DFT results

Compound, Symmetry, Case, Theory, Result
BaNbO6SrZr, F-43m, -, HSE06, D_calc 6.05 g/cm³; energy above the convex hull of competing phases 61 meV/atom
NiAuIn4 intermetallic, P4/mmm, "(201)-oriented surface, nonmagnetic calculation", r²SCAN, surface energy per unit area 0.9 J/m²